Simulation summary

Calculations on fluorite-type HgF₂ (at a pressure of 2.5 GPa) with DFT-PBEsol (remark: without LO-TO splitting) yield a maximum zone-center phonon frequency (no LO-TO splitting) of 249 1/cm.
With DFT-PBEsol, we obtain for CoAl₂ (P-3m1) (remark: without LO-TO splitting) a maximum zone-center phonon frequency (no LO-TO splitting) of 349 1/cm.